DFT-r2SCAN predicts that a Ga atom (bonded to 4 O at 1.80 to 1.88 Å) in amorphous In-Ga-Zn oxide (In:Ga:Zn = 1:3:2) (defect-free, quenched sample 1) (remark: such values missed their lab check; a learned potential made the glass) has a quadrupole coupling C_Q of ⁷¹Ga of 23.0 MHz and a field-gradient asymmetry η of 0.72.
HSE06 on r2SCAN geometries gives a Ga atom (neighbours O at 1.80, 1.83, 1.87 and 1.93 Å; nearest metal Ga at 3.05 Å; 2.4 Å from the defect) at interstitial H (charge +1; as a hydroxyl; nearest metals Ga at 2.4 Å, Zn at 2.6 Å, In at 2.7 Å, Ga at 2.8 Å and In at 2.9 Å) in amorphous In-Ga-Zn oxide (In:Ga:Zn = 2:2:1) (remark: such values missed their lab check; a learned potential made the glass; the sign means little, as η is near 1) a quadrupole coupling C_Q of ⁷¹Ga of 21.0 MHz and a field-gradient asymmetry η of 0.92.
HSE06 on r2SCAN geometries gives a Ga atom (bonded to 5 O; 3.21 Å from the defect) at an O vacancy holding two H (charge +2; as one H on metal and a hydroxyl; the missing O was bonded to 1 In, 1 Ga and 2 Zn; nearest metals Ga at 1.8 Å, In at 2.1 Å, Zn at 2.4 Å, Zn at 2.5 Å and In at 3.5 Å) in InGaZnO$_4$ quenched into the amorphous state at 270 K ps⁻¹ (remark: such values missed their lab check; a learned potential made the glass) a quadrupole coupling C_Q of ⁷¹Ga of 22.7 MHz.
LAK on r2SCAN geometries gives a Ga atom (bonded to 4 O; to 5 O without the defect; 2.44 Å from the defect) at an O vacancy (charge 0; the missing O was bonded to 2 In, 1 Ga and 1 Zn; nearest metals Zn at 1.4 Å, In at 2.3 Å, In at 2.4 Å, Ga at 2.4 Å and Zn at 3.5 Å) in amorphous mixed oxide of indium, gallium and zinc in the atomic proportions 2:1:1 (remark: such values missed their lab check; a learned potential made the glass; it may ionize in a larger cell) a quadrupole coupling C_Q of ⁷¹Ga of 21.5 MHz.
LAK on r2SCAN geometries gives a Ga atom (with a share of the trapped electrons; neighbours O at 1.89, 1.90 and 1.93 Å; nearest metal In at 2.61 Å; 1.55 Å from the defect) at an O vacancy (charge 0; the missing O was bonded to 1 In and 2 Ga; nearest metals In at 1.1 Å, Ga at 1.5 Å, Ga at 3.2 Å, Ga at 3.3 Å and Ga at 3.4 Å) in amorphous mixed oxide of indium, gallium and zinc in the atomic proportions 1:4:1 (remark: such values missed their lab check; a learned potential made the glass; includes a lasting rearrangement of the glass) a quadrupole coupling C_Q of ⁷¹Ga of -13.0 MHz and a field-gradient asymmetry η of 0.24.
LAK on r2SCAN geometries gives a Ga atom (bonded to 4 O at 1.81 to 1.93 Å) in amorphous mixed oxide of indium, gallium and zinc in the atomic proportions 1:1:2 (defect-free, quenched sample 3) (remark: such values missed their lab check; a learned potential made the glass) a quadrupole coupling C_Q of ⁷¹Ga of 19.9 MHz.
LAK on r2SCAN geometries predicts that a Ga atom (with a share of the trapped electrons; neighbours O at 1.87, 1.90 and 1.97 Å; nearest metal In at 2.65 Å; 1.51 Å from the defect) at an O vacancy (charge 0; the missing O was bonded to 1 In and 2 Ga; nearest metals Ga at 1.5 Å, In at 1.7 Å, Ga at 2.9 Å, In at 3.0 Å and Zn at 3.2 Å) in amorphous mixed oxide of indium, gallium and zinc in the atomic proportions 4:2:3 (remark: such values missed their lab check; a learned potential made the glass) has a quadrupole coupling C_Q of ⁷¹Ga of 24.4 MHz and a field-gradient asymmetry η of 0.87.
DFT-r2SCAN predicts that a Ga atom (bonded to 5 O; 3.67 Å from the defect) at an O vacancy holding two H (charge 0; as two H on metals; the missing O was bonded to 3 In and 1 Ga; nearest metals Ga at 1.9 Å, In at 2.2 Å, In at 2.3 Å, In at 2.5 Å and In at 3.4 Å) in a-InGaO (In:Ga = 2:1) (remark: such values missed their lab check; a learned potential made the glass) has a quadrupole coupling C_Q of ⁷¹Ga of 23.6 MHz and a field-gradient asymmetry η of 0.50.
LAK on r2SCAN geometries gives a Ga atom (bonded to 4 O; 3.28 Å from the defect) at an O vacancy holding one H (charge +1; as H on metal; the missing O was bonded to 3 Ga; nearest metals Ga at 1.8 Å, Ga at 1.8 Å, Ga at 2.6 Å, Ga at 3.1 Å and Ga at 3.4 Å) in amorphous Ga$_2$O$_3$ (a-Ga$_2$O$_3$) (remark: such values missed their lab check; a learned potential made the glass) a quadrupole coupling C_Q of ⁷¹Ga of 22.5 MHz.
HSE06 on r2SCAN geometries gives a Ga atom (bonded to 4 O at 1.82 to 1.98 Å) in a-InGaO (In:Ga = 3:1) (defect-free, quenched sample 1) (remark: such values missed their lab check; a learned potential made the glass) a quadrupole coupling C_Q of ⁷¹Ga of 22.1 MHz.
HSE06 on r2SCAN geometries gives a Ga atom (bonded to 4 O; 3.25 Å from the defect) (the higher in coupling of 2 such) at interstitial H (charge -1; as a hydroxyl; nearest metals Zn at 2.2 Å, In at 2.5 Å, In at 2.7 Å, Ga at 3.3 Å and Ga at 3.3 Å) in amorphous mixed oxide of indium, gallium and zinc in the atomic proportions 3:1:2 (remark: such values missed their lab check; a learned potential made the glass; the structure isn't a minimum in HSE06; it may ionize in a larger cell; metals trap two of the electrons, and in HSE06 such forms are almost never as stable as charge +1; includes a lasting rearrangement of the glass; the sign means little, as η is near 1) a quadrupole coupling C_Q of ⁷¹Ga of -16.4 MHz.
LAK on r2SCAN geometries predicts that a Ga atom (bonded to 5 O; 2.63 Å from the defect) at interstitial H (charge -1; as a hydroxyl; nearest metals Ga at 2.5 Å, Ga at 2.6 Å, Ga at 2.6 Å, In at 2.9 Å and In at 2.9 Å) in amorphous mixed oxide of indium, gallium and zinc in the atomic proportions 2:3:1 (remark: such values missed their lab check; a learned potential made the glass; it may ionize in a larger cell; metals trap two of the electrons, and in HSE06 such forms are almost never as stable as charge +1; the sign means little, as η is near 1) has a quadrupole coupling C_Q of ⁷¹Ga of 25.9 MHz.
DFT-r2SCAN predicts that a Ga atom (bonded to 4 O at 1.79 to 1.89 Å) (the higher in coupling of 2 such) in a-GaZnO (Ga:Zn = 5:1) (defect-free, quenched sample 2) (remark: such values missed their lab check; a learned potential made the glass) has a quadrupole coupling C_Q of ⁷¹Ga of 19.6 MHz and a field-gradient asymmetry η of 0.85.
HSE06 on r2SCAN geometries predicts that a Ga atom (neighbours O at 1.86, 1.87 and 1.92 Å; H at 1.53 Å; nearest metal Ga at 2.94 Å; 1.53 Å from the defect) at interstitial H (charge -1; as H on metal; nearest metals Ga at 1.5 Å, Ga at 2.5 Å, In at 2.5 Å, Ga at 3.0 Å and Ga at 3.2 Å) in a-InGaO (In:Ga = 1:5) (remark: such values missed their lab check; a learned potential made the glass; usually not the lowest form at this charge; includes a lasting rearrangement of the glass) has a quadrupole coupling C_Q of ⁷¹Ga of -34.7 MHz and a field-gradient asymmetry η of 0.69.
DFT-r2SCAN predicts that a Ga atom (neighbours O at 1.80, 1.82 and 1.84 Å; H at 1.71 Å; nearest metal Zn at 2.89 Å; 1.71 Å from the defect) at an O vacancy holding one H (charge +1; as H on metal; the missing O was bonded to 1 Ga and 2 Zn; nearest metals Zn at 1.9 Å, Ga at 1.9 Å, Zn at 2.3 Å, Zn at 3.5 Å and In at 3.6 Å) in amorphous mixed oxide of indium, gallium and zinc in the atomic proportions 1:1:4 (remark: such values missed their lab check; a learned potential made the glass) has a quadrupole coupling C_Q of ⁷¹Ga of -17.2 MHz and a field-gradient asymmetry η of 0.78.
HSE06 on r2SCAN geometries predicts that a Ga atom (bonded to 5 O; 2.38 Å from the defect) at an O vacancy (charge +2; the missing O was bonded to 4 In; nearest metals In at 2.4 Å, Ga at 2.4 Å, In at 2.6 Å, In at 2.7 Å and In at 2.7 Å) in amorphous mixed oxide of indium, gallium and zinc in the atomic proportions 3:1:1 (remark: such values missed their lab check; a learned potential made the glass; the structure isn't a minimum in HSE06) has a quadrupole coupling C_Q of ⁷¹Ga of 10.8 MHz.
DFT-r2SCAN predicts that a Ga atom (bonded to 4 O; 3.60 Å from the defect) at an O vacancy holding one H (charge -1; as H on metal; the missing O was bonded to 2 Ga and 2 Zn; nearest metals Ga at 1.1 Å, Ga at 1.7 Å, Zn at 2.5 Å, Ga at 3.2 Å and Zn at 3.4 Å) in a-GaZnO (Ga:Zn = 2:1) (remark: such values missed their lab check; a learned potential made the glass; metals trap two of the electrons, and in HSE06 such forms are almost never as stable as charge +1; includes a lasting rearrangement of the glass) has a quadrupole coupling C_Q of ⁷¹Ga of 20.9 MHz and a field-gradient asymmetry η of 0.14.